Relaxed structures from a DFT study of SrF2 (Fm-3m); fluorite-type structure, in shear on (001) along [100]

They can include metastable forms, forms that only their symmetry keeps from distorting, and reference structures, such as a clean host or a free molecule. Many lattices were held, and may come from another functional.

The crystal (SrF2), relaxed in r2SCAN with its shear strain held at 1.4% and its other strains free:
{"group": "Immm", "cell": {"a": 4.065, "b": 4.122, "c": 5.789}, "sites": [["F", "4j", 0, 0.5, 0.2487], ["Sr", "2a", 0, 0, 0]]}

The crystal (SrF2), relaxed in r2SCAN with its shear strain held at 3.5% and its other strains free:
{"group": "C2/m", "cell": {"a": 5.787, "b": 5.791, "c": 4.022, "beta": 133.97}, "sites": [["F", "4h", 0, 0.2533, 0.5], ["Sr", "2a", 0, 0, 0]]}

The crystal (SrF2), relaxed in r2SCAN with its shear strain held at 7% and its other strains free:
{"group": "C2/m", "cell": {"a": 5.783, "b": 5.797, "c": 3.952, "beta": 132.87}, "sites": [["F", "4h", 0, 0.2564, 0.5], ["Sr", "2a", 0, 0, 0]]}

The crystal (SrF2), relaxed in r2SCAN with its shear strain held at 10.5% and its other strains free:
{"group": "C2/m", "cell": {"a": 5.775, "b": 5.807, "c": 3.884, "beta": 131.7}, "sites": [["F", "4h", 0, 0.2595, 0.5], ["Sr", "2a", 0, 0, 0]]}

The crystal (SrF2), relaxed in r2SCAN with its shear strain held at 14% and its other strains free:
{"group": "C2/m", "cell": {"a": 5.765, "b": 5.821, "c": 3.817, "beta": 130.46}, "sites": [["F", "4h", 0, 0.2624, 0.5], ["Sr", "2a", 0, 0, 0]]}

The crystal (SrF2), relaxed in r2SCAN with its shear strain held at 17.5% and its other strains free:
{"group": "C2/m", "cell": {"a": 5.748, "b": 5.836, "c": 3.754, "beta": 129.1}, "sites": [["F", "4h", 0, 0.265, 0.5], ["Sr", "2a", 0, 0, 0]]}

The crystal (SrF2), relaxed in r2SCAN with its shear strain held at 21% and its other strains free:
{"group": "C2/m", "cell": {"a": 5.727, "b": 5.853, "c": 3.695, "beta": 127.62}, "sites": [["F", "4h", 0, 0.2673, 0.5], ["Sr", "2a", 0, 0, 0]]}

The crystal (SrF2), relaxed in r2SCAN with its shear strain held at 24.5% and its other strains free:
{"group": "C2/m", "cell": {"a": 5.699, "b": 5.873, "c": 3.64, "beta": 126.02}, "sites": [["F", "4h", 0, 0.2694, 0.5], ["Sr", "2a", 0, 0, 0]]}

The crystal (SrF2), relaxed in r2SCAN with its shear strain held at 28% and its other strains free:
{"group": "C2/m", "cell": {"a": 5.662, "b": 5.889, "c": 3.592, "beta": 124.23}, "sites": [["F", "4h", 0, 0.2709, 0.5], ["Sr", "2a", 0, 0, 0]]}

The crystal (SrF2), relaxed in r2SCAN with its shear strain held at 31.5% and its other strains free:
{"group": "C2/m", "cell": {"a": 5.619, "b": 5.907, "c": 3.55, "beta": 122.31}, "sites": [["F", "4h", 0, 0.2722, 0.5], ["Sr", "2a", 0, 0, 0]]}

The crystal (SrF2), relaxed in r2SCAN with its shear strain held at 35% and its other strains free:
{"group": "C2/m", "cell": {"a": 5.57, "b": 5.924, "c": 3.516, "beta": 120.27}, "sites": [["F", "4h", 0, 0.2732, 0.5], ["Sr", "2a", 0, 0, 0]]}

The crystal (SrF2), relaxed in r2SCAN with its shear strain held at 38.5% and its other strains free:
{"group": "C2/m", "cell": {"a": 5.518, "b": 5.943, "c": 3.488, "beta": 118.14}, "sites": [["F", "4h", 0, 0.2738, 0.5], ["Sr", "2a", 0, 0, 0]]}

The crystal (SrF2), relaxed in r2SCAN with its shear strain held at 45.5% and its other strains free:
{"group": "C2/m", "cell": {"a": 5.426, "b": 5.976, "c": 3.448, "beta": 113.89}, "sites": [["F", "4h", 0, 0.274, 0.5], ["Sr", "2a", 0, 0, 0]]}

The crystal (SrF2), relaxed in r2SCAN with its shear strain held at 49% and its other strains free:
{"group": "C2/m", "cell": {"a": 5.387, "b": 5.989, "c": 3.435, "beta": 111.8}, "sites": [["F", "4h", 0, 0.2738, 0.5], ["Sr", "2a", 0, 0, 0]]}

The crystal (SrF2), relaxed in r2SCAN with its shear strain held at 42% and its other strains free:
{"group": "C2/m", "cell": {"a": 5.473, "b": 5.959, "c": 3.465, "beta": 116.04}, "sites": [["F", "4h", 0, 0.274, 0.5], ["Sr", "2a", 0, 0, 0]]}

The crystal (SrF2), relaxed in PBEsol with its shear strain held at 1.4% and its other strains free:
{"group": "Immm", "cell": {"a": 4.045, "b": 4.102, "c": 5.761}, "sites": [["F", "4j", 0, 0.5, 0.2488], ["Sr", "2a", 0, 0, 0]]}

The crystal (SrF2), relaxed in PBEsol with its shear strain held at 3.5% and its other strains free:
{"group": "C2/m", "cell": {"a": 5.761, "b": 5.762, "c": 4.003, "beta": 133.98}, "sites": [["F", "4h", 0, 0.2531, 0.5], ["Sr", "2a", 0, 0, 0]]}

The crystal (SrF2), relaxed in PBEsol with its shear strain held at 7% and its other strains free:
{"group": "C2/m", "cell": {"a": 5.757, "b": 5.768, "c": 3.934, "beta": 132.88}, "sites": [["F", "4h", 0, 0.2562, 0.5], ["Sr", "2a", 0, 0, 0]]}

The crystal (SrF2), relaxed in PBEsol with its shear strain held at 10.5% and its other strains free:
{"group": "C2/m", "cell": {"a": 5.753, "b": 5.776, "c": 3.867, "beta": 131.73}, "sites": [["F", "4h", 0, 0.2591, 0.5], ["Sr", "2a", 0, 0, 0]]}

The crystal (SrF2), relaxed in PBEsol with its shear strain held at 14% and its other strains free:
{"group": "C2/m", "cell": {"a": 5.744, "b": 5.789, "c": 3.802, "beta": 130.48}, "sites": [["F", "4h", 0, 0.2619, 0.5], ["Sr", "2a", 0, 0, 0]]}

The crystal (SrF2), relaxed in PBEsol with its shear strain held at 17.5% and its other strains free:
{"group": "C2/m", "cell": {"a": 5.732, "b": 5.802, "c": 3.741, "beta": 129.15}, "sites": [["F", "4h", 0, 0.2644, 0.5], ["Sr", "2a", 0, 0, 0]]}

The crystal (SrF2), relaxed in PBEsol with its shear strain held at 21% and its other strains free:
{"group": "C2/m", "cell": {"a": 5.716, "b": 5.817, "c": 3.685, "beta": 127.7}, "sites": [["F", "4h", 0, 0.2665, 0.5], ["Sr", "2a", 0, 0, 0]]}

The crystal (SrF2), relaxed in PBEsol with its shear strain held at 24.5% and its other strains free:
{"group": "C2/m", "cell": {"a": 5.694, "b": 5.833, "c": 3.633, "beta": 126.12}, "sites": [["F", "4h", 0, 0.2683, 0.5], ["Sr", "2a", 0, 0, 0]]}

The crystal (SrF2), relaxed in PBEsol with its shear strain held at 28% and its other strains free:
{"group": "C2/m", "cell": {"a": 5.666, "b": 5.848, "c": 3.587, "beta": 124.39}, "sites": [["F", "4h", 0, 0.2697, 0.5], ["Sr", "2a", 0, 0, 0]]}

The crystal (SrF2), relaxed in PBEsol with its shear strain held at 31.5% and its other strains free:
{"group": "C2/m", "cell": {"a": 5.634, "b": 5.865, "c": 3.55, "beta": 122.54}, "sites": [["F", "4h", 0, 0.2707, 0.5], ["Sr", "2a", 0, 0, 0]]}

The crystal (SrF2), relaxed in PBEsol with its shear strain held at 35% and its other strains free:
{"group": "C2/m", "cell": {"a": 5.599, "b": 5.881, "c": 3.519, "beta": 120.61}, "sites": [["F", "4h", 0, 0.2713, 0.5], ["Sr", "2a", 0, 0, 0]]}

The crystal (SrF2), relaxed in PBEsol with its shear strain held at 38.5% and its other strains free:
{"group": "C2/m", "cell": {"a": 5.564, "b": 5.897, "c": 3.493, "beta": 118.62}, "sites": [["F", "4h", 0, 0.2713, 0.5], ["Sr", "2a", 0, 0, 0]]}

The crystal (SrF2), relaxed in PBEsol with its shear strain held at 45.5% and its other strains free:
{"group": "C2/m", "cell": {"a": 5.497, "b": 5.93, "c": 3.459, "beta": 114.56}, "sites": [["F", "4h", 0, 0.2708, 0.5], ["Sr", "2a", 0, 0, 0]]}

The crystal (SrF2), relaxed in PBEsol with its shear strain held at 42% and its other strains free:
{"group": "C2/m", "cell": {"a": 5.532, "b": 5.913, "c": 3.474, "beta": 116.61}, "sites": [["F", "4h", 0, 0.2711, 0.5], ["Sr", "2a", 0, 0, 0]]}

The crystal (SrF2), relaxed in PBEsol with its shear strain held at 49% and its other strains free:
{"group": "C2/m", "cell": {"a": 5.466, "b": 5.946, "c": 3.449, "beta": 112.53}, "sites": [["F", "4h", 0, 0.2701, 0.5], ["Sr", "2a", 0, 0, 0]]}

The crystal (SrF2), relaxed in RPBE with the lattice free:
{"group": "Fm-3m", "cell": {"a": 5.965}, "sites": [["F", "8c", 0.25, 0.25, 0.25], ["Sr", "4a", 0, 0, 0]]}

The crystal (SrF2), relaxed in RPBE with its shear strain held at 1.4% and its other strains free:
{"group": "Immm", "cell": {"a": 4.189, "b": 4.248, "c": 5.966}, "sites": [["F", "4j", 0, 0.5, 0.2492], ["Sr", "2a", 0, 0, 0]]}

The crystal (SrF2), relaxed in RPBE with its shear strain held at 3.5% and its other strains free:
{"group": "C2/m", "cell": {"a": 5.966, "b": 5.966, "c": 4.146, "beta": 133.98}, "sites": [["F", "4h", 0, 0.252, 0.5], ["Sr", "2a", 0, 0, 0]]}

The crystal (SrF2), relaxed in RPBE with its shear strain held at 7% and its other strains free:
{"group": "C2/m", "cell": {"a": 5.969, "b": 5.97, "c": 4.077, "beta": 132.9}, "sites": [["F", "4h", 0, 0.2538, 0.5], ["Sr", "2a", 0, 0, 0]]}

The crystal (SrF2), relaxed in RPBE with its shear strain held at 10.5% and its other strains free:
{"group": "C2/m", "cell": {"a": 5.973, "b": 5.977, "c": 4.012, "beta": 131.79}, "sites": [["F", "4h", 0, 0.2556, 0.5], ["Sr", "2a", 0, 0, 0]]}

The crystal (SrF2), relaxed in RPBE with its shear strain held at 14% and its other strains free:
{"group": "C2/m", "cell": {"a": 5.978, "b": 5.985, "c": 3.951, "beta": 130.61}, "sites": [["F", "4h", 0, 0.2571, 0.5], ["Sr", "2a", 0, 0, 0]]}

The crystal (SrF2), relaxed in RPBE with its shear strain held at 17.5% and its other strains free:
{"group": "C2/m", "cell": {"a": 5.986, "b": 5.995, "c": 3.895, "beta": 129.38}, "sites": [["F", "4h", 0, 0.2583, 0.5], ["Sr", "2a", 0, 0, 0]]}

The crystal (SrF2), relaxed in RPBE with its shear strain held at 21% and its other strains free:
{"group": "C2/m", "cell": {"a": 5.995, "b": 6.007, "c": 3.844, "beta": 128.09}, "sites": [["F", "4h", 0, 0.2593, 0.5], ["Sr", "2a", 0, 0, 0]]}

The crystal (SrF2), relaxed in RPBE with its shear strain held at 24.5% and its other strains free:
{"group": "C2/m", "cell": {"a": 6.002, "b": 6.021, "c": 3.799, "beta": 126.7}, "sites": [["F", "4h", 0, 0.2599, 0.5], ["Sr", "2a", 0, 0, 0]]}

The crystal (SrF2), relaxed in RPBE with its shear strain held at 28% and its other strains free:
{"group": "C2/m", "cell": {"a": 6.012, "b": 6.036, "c": 3.761, "beta": 125.26}, "sites": [["F", "4h", 0, 0.26, 0.5], ["Sr", "2a", 0, 0, 0]]}

The crystal (SrF2), relaxed in RPBE with its shear strain held at 31.5% and its other strains free:
{"group": "C2/m", "cell": {"a": 6.022, "b": 6.052, "c": 3.729, "beta": 123.75}, "sites": [["F", "4h", 0, 0.2597, 0.5], ["Sr", "2a", 0, 0, 0]]}

The crystal (SrF2), relaxed in RPBE with its shear strain held at 35% and its other strains free:
{"group": "C2/m", "cell": {"a": 6.031, "b": 6.072, "c": 3.702, "beta": 122.17}, "sites": [["F", "4h", 0, 0.2592, 0.5], ["Sr", "2a", 0, 0, 0]]}

The crystal (SrF2), relaxed in RPBE with its shear strain held at 42% and its other strains free:
{"group": "C2/m", "cell": {"a": 6.059, "b": 6.119, "c": 3.67, "beta": 118.96}, "sites": [["F", "4h", 0, 0.2567, 0.5], ["Sr", "2a", 0, 0, 0]]}

The crystal (SrF2), relaxed in RPBE with its shear strain held at 45.5% and its other strains free:
{"group": "C2/m", "cell": {"a": 6.076, "b": 6.145, "c": 3.658, "beta": 117.35}, "sites": [["F", "4h", 0, 0.2551, 0.5], ["Sr", "2a", 0, 0, 0]]}

The crystal (SrF2), relaxed in RPBE with its shear strain held at 38.5% and its other strains free:
{"group": "C2/m", "cell": {"a": 6.048, "b": 6.094, "c": 3.683, "beta": 120.61}, "sites": [["F", "4h", 0, 0.2581, 0.5], ["Sr", "2a", 0, 0, 0]]}
